Computed values

| formula | space group | theory | Re εr at 633 nm wavelength | imaginary dielectric function ε2(633 nm) |
|---|---|---|---|---|
| MnPt6In | P4/mmm | r2SCAN | -0.84 | 27 |
| PtLa₂Te | R3m | r2SCAN+rVV10 | 3.1 | 3.9 |
| ZnY₃C | Pnma | r2SCAN | 3.0 | 15 |
| Zr5FePt2 | Pbam | r2SCAN | 1.7 | 22 |
| Ag₄Ca₂SrBa | R3̄m | r2SCAN | 0.79 | 8.3 |
| Au₂Y₂Si₃ | Cmcm | r2SCAN | 6.2 | 23 |
| CuCo₂Ti | Fm3̄m | r2SCAN | 5.2 | 22 |
| Al₂Ni₆Tm₃ | Im3̄m | r2SCAN | -9.3 | 36 |
| Au5In2Al | Cm | r2SCAN | -18 | 21 |
| Ru₄NdB₄ | I4₁/acd | r2SCAN | 5.3 | 29 |
| CaRhAs | P213 | r2SCAN | -0.72 | 18 |
| Ca2Ni4Ge3P | P4mm | r2SCAN | 0.11 | 7.7 |